First-principles data

Within LDA, a tetragonal Fe2Pd3Au(110) slab (space group No. 123) (7.7-Å-thick slab) is found to have an E_vac − E_F of 4.95 eV. Within r2SCAN, a (110) slab of TiAu2Al (~9 Å thick, outermost Al replaced by In) (remark: doubtful) is found to have an E_vac − E_F of 4.41 eV. Within HSE06, a tetragonal HfMoSi4(110) slab (space group No. 123) (9.1-Å-thick slab) is found to have an E_vac − E_F of 4.20 eV. A (001) slab of Pt2SnBi (thickness ≈ 15 Å, indexed as {10-10} in the underlying hexagonal cell, Sb substituted for the outermost Bi) was studied in optB88-vdW, where its E_vac − E_F equals 4.79 eV. a trigonal HfNbCSn(11-20) slab (space group No. 164) (4.9-Å-thick slab) was studied in r2SCAN+SOC, where its E_vac − E_F equals 3.56 eV. The (110) surface of TiIrCuAl (space group F-43m) (8.5 Å film) was studied in HSE06, where its E_vac − E_F equals 4.33 eV. A (100) slab of LaAgAsF (film thickness ~8 Å, plane indexed on the ordered lattice) was studied in WC, where its E_vac − E_F equals 3.63 eV. Within HSE06, a (100) slab of RuCuAl4 (with a thickness of about 12 Å) is found to have an E_vac − E_F of 4.29 eV. Within r2SCAN, a tetragonal TaNiGa(110) slab (space group No. 107) (12.1-Å-thick slab) is found to have an E_vac − E_F of 4.38 eV. The (010) surface of BaPt2GeBi (space group P21/m) (9.3 Å film) was studied in HSE12, where its E_vac − E_F equals 3.48 eV. The (001) surface of Pd2Al (space group I4/mmm) (14.8 Å film) was studied in PBEsol, where its E_vac − E_F equals 4.88 eV. a tetragonal BaMnIrAs2(100) slab (space group No. 119) (3.9-Å-thick slab) was studied in optB86b-vdW+SOC (remark: not the ground state), where its E_vac − E_F equals 4.10 eV. The (100) surface of Sr2Pt2Pd2P3 (space group I-4m2) (8.3 Å film) was studied in LDA, where its E_vac − E_F equals 3.65 eV. a tetragonal Co3Pt4Cu(110) slab (space group No. 123) (3.8-Å-thick slab) was studied in r2SCAN, where its E_vac − E_F equals 5.17 eV. a hexagonal IrCo(11-20) slab (space group No. 187) (5.3-Å-thick slab) was studied in PBEsol+SOC, where its E_vac − E_F equals 4.99 eV. an orthorhombic BaNiGa2(001) slab (space group No. 63) (3.5-Å-thick slab) was studied in r2SCAN, where its E_vac − E_F equals 3.23 eV. The (110) surface of Mg3Pd2In (space group P4/mmm) (8.7 Å film) was studied in HSE06, where its E_vac − E_F equals 4.00 eV. Within rVV10, a cubic CaLaInGa(110) slab (space group No. 216) (10.7-Å-thick slab) is found to have an E_vac − E_F of 3.42 eV. A (0001) film of Au2In3 (about 13 Å thick) was studied in PBEsol, where its E_vac − E_F equals 3.85 eV. Within HSE06, a cubic TiVMoCo(110) slab (space group No. 216) (10.5-Å-thick slab) is found to have an E_vac − E_F of 4.64 eV. Within r2SCAN, a trigonal CoAg2Cu3(11-20) slab (space group No. 164) (8.0-Å-thick slab) is found to have an E_vac − E_F of 4.25 eV. a tetragonal Ba2SrMg(110) slab (space group No. 123) (9.2-Å-thick slab) was studied in HSE06, where its E_vac − E_F equals 2.53 eV. Within WC, an orthorhombic SrGa2Al(001) slab (space group No. 62) (5.7-Å-thick slab) (remark: doubtful) is found to have an E_vac − E_F of 3.07 eV. Within r2SCAN, a (100) film of PdCu8 (about 12 Å thick ({110} on the underlying cubic axes), with Ag for the outermost Cu) is found to have an E_vac − E_F of 4.18 eV. A (10-10) slab of YPt2Ga (thickness ≈ 11 Å, indices referred to the ordered cell, Ni substituted for the outermost Pt) was studied in PBEsol, where its E_vac − E_F equals 3.46 eV. Within BLYP, a tetragonal Hf5In3(110) slab (space group No. 123) (6.5-Å-thick slab) is found to have an E_vac − E_F of 3.20 eV. a tetragonal CoNbGe2(100) slab (space group No. 129) (12.9-Å-thick slab) was studied in LDA, where its E_vac − E_F equals 4.54 eV. a tetragonal ordered MgIn0.75Ga0.25(110) slab (space group No. 123) (11.3-Å-thick slab) was studied in PBEsol, where its E_vac − E_F equals 3.98 eV. Within r2SCAN+rVV10, a cubic VCr(111) slab (space group No. 227) (13.3-Å-thick slab) is found to have an E_vac − E_F of 4.17 eV. a tetragonal ScCoC2(100) slab (space group No. 129) (8.3-Å-thick slab) was studied in PBEsol, where its E_vac − E_F equals 3.96 eV. Within MS1, a (110) film of CoGaGe (about 10 Å thick (on the ordered crystal's own axes)) is found to have an E_vac − E_F of 4.67 eV. A sheet of CoO2 was studied in r2SCAN+rVV10, where its E_vac − E_F equals 8.01 eV.